DFT results

Co3 Fe5 Pt2 (101) in P4/mmm, slab thickness = 10.8 Å / PBEsol / nearest-neighbor distance averaged over all atoms 2.426 Å / slab thickness between the outermost nuclei 10.44 Å / separation of the closest pair of atoms 2.322 Å
Al6 B2 C1 In3 in C2/m / r²SCAN / average DOS within approximately ±0.4 eV of the Fermi level 0.308 states/eV per atom / Voigt–Reuss–Hill shear modulus 32.22 GPa / modulus of elasticity (Hill average) 83.94 GPa / maximum zone-centre vibrational frequency of the computational cell 737.2 cm-1 / Hill-averaged Poisson ratio 0.302 / longitudinal wave velocity of the polycrystalline aggregate 5.170 km/s
PtAu in Cmmm, (100) surface, 6.9 Å film / PET-MAD-S 1.6 (machine-learned potential) / surface energy σ 1.87 J/m²
CsPbI3 in Cmcm, neutral I-on-Pb antisite, 30-atom cell / HSE06 (remark: doubtful: a missing or small moment may come from starting with too little spin, or none) / calculated max. energy gap near EF 1.580 eV / calculated occupied-unoccupied gap 0.000 eV
Pb2 S1 Se3 Sn2 (110) in P4mm, slab thickness = 14.9 Å / PET-OMat-S (machine-learned potential) / surface energy σ 0.14 J/m²
HfNb2N in P4/nmm, (100) surface, 9.7 Å film / r²SCAN / nearest-neighbor distance averaged over all atoms 2.303 Å / slab thickness between the outermost nuclei 8.238 Å / separation of the closest pair of atoms 1.970 Å
Cu1 Pd2 Sn1 in P4/mmm, Sn_Pd× center, 32-atom supercell, elemental reference states / r²SCAN+D3(BJ)-ATM (remark: doubtful) / defect formation enthalpy ΔHf 1.96 eV
In2 N1 O1 Y6 in Fm-3m, V_O× center, 40-atom supercell / SOGGA / average DOS within approximately ±0.4 eV of the Fermi level 0.550 states/eV per atom